First-principles data

compound & space group & case & functional & result \\
\hline
fluorite-type PtGa2 & - & Al on the Ga site (Al_Ga), 1/16 substitution & GGA-PBEsol & lattice constant a 5.928 Å; mean distance from the doped site to its 4 nearest neighbours 2.551 Å; change in volume per atom -0.115 % \\
o-HfO2 & Pca21 & (100) face, 7.8 Å thick & AM05 & ionization potential 7.0 eV \\
pyrochlore Sn2Ta2O7 & - & - & PBE0 & theoretical band gap 3.0 eV \\
AlCu & - & (110) film, about 8 Å thick, with Ir for the outermost Al & MS2 & work function 5.0 eV \\